Simulation summary

BaMgZn (P4/nmm)
functional: DFT (LDA)
remark: doubtful: it includes the strain energy of another functional's geometry
ΔEf: -0.11 eV/atom

CaMgCu (P4/nmm)
functional: DFT-PBEsol
room-temperature resistivity: 8.9 micro-ohm cm

CaCdVO4 (Cm)
functional: DFT-r2SCAN
largest local magnetic moment (spin contribution): 0.858 μ_B

Cd2MnS3 (P63mc)
functional: WC
remark: not the ground state
magnetic moment per atom: 0.83 μ_B/atom